Calculated properties

compound; space group; method; result
Al4Te5S; Cm; PET-OMat-S (machine-learned potential); "VRH shear modulus G 13.19 GPa; Hill-averaged Young's modulus 32.40 GPa; highest zone-center phonon frequency of the computed cell 410.0 cm-1; Al2S3–Al2Te3 mixing energy (I41md endmembers as reference) -0.419 meV per atom; Poisson's ratio from the Hill-averaged bulk and shear moduli 0.228; longitudinal wave velocity of the polycrystalline aggregate 3.132 km s⁻¹"
CuMg3Pd; Cmcm, #63; PET-OMat-S (machine-learned potential); "VRH shear modulus G 26.76 GPa; Hill-averaged Young's modulus 70.04 GPa; Poisson's ratio from the Hill-averaged bulk and shear moduli 0.308; longitudinal wave velocity of the polycrystalline aggregate 4.534 km s⁻¹; polycrystalline transverse sound velocity 2.386 km s⁻¹; elastic Debye temperature θ_D 308.0 K"
CGe7Si8; Pm, #6; PET-MAD-S 1.6 (machine-learned potential); "VRH shear modulus G 53.61 GPa; Hill-averaged Young's modulus 133.1 GPa; Poisson's ratio from the Hill-averaged bulk and shear moduli 0.241; empirically estimated Vickers hardness 8.095 GPa"
Mo5Ir4Ni; P4/mmm; SevenNet-0 (machine-learned potential); "VRH shear modulus G 51.57 GPa; Hill-averaged Young's modulus 146.0 GPa; elastic stiffness c11 397.4 GPa; elastic stiffness c12 182.9 GPa; elastic stiffness c13 277.1 GPa; elastic stiffness c33 341.0 GPa"
As4CoFeRh2; Cc, #9; PET-OMat-S (machine-learned potential); "VRH shear modulus G 63.45 GPa; Hill-averaged Young's modulus 166.9 GPa; highest zone-center phonon frequency of the computed cell 289.9 cm-1; CoRhAs2–FeRhAs2 mixing energy (Pmn21 endmembers as reference) -4.211 meV per atom; Poisson's ratio from the Hill-averaged bulk and shear moduli 0.315; longitudinal wave velocity of the polycrystalline aggregate 5.189 km s⁻¹"
PtTi5Zn2; I4/mmm, #139; MACE-MPA-0 (machine-learned potential); "VRH shear modulus G 24.64 GPa; Hill-averaged Young's modulus 69.41 GPa; Poisson's ratio from the Hill-averaged bulk and shear moduli 0.408; longitudinal wave velocity of the polycrystalline aggregate 4.645 km s⁻¹; polycrystalline transverse sound velocity 1.828 km s⁻¹; elastic Debye temperature θ_D 245.3 K"
As4CdIn2Si; I-42m, #121; vdW-DF-cx; "VRH shear modulus G 26.26 GPa; Hill-averaged Young's modulus 68.16 GPa; elastic stiffness c11 81.68 GPa; elastic stiffness c12 43.07 GPa; elastic stiffness c13 45.65 GPa; elastic stiffness c33 74.27 GPa"
MgNiO4Zn2; Cmmm, #65; MACE-MPA-0 (machine-learned potential); "VRH shear modulus G 84.43 GPa; Hill-averaged Young's modulus 218.1 GPa; highest zone-center phonon frequency of the computed cell 510.4 cm-1; Mg3NiO4–Zn3NiO4 mixing energy (Cmmm endmembers as reference) 2.333 meV per atom; Poisson's ratio from the Hill-averaged bulk and shear moduli 0.292; longitudinal wave velocity of the polycrystalline aggregate 7.035 km s⁻¹"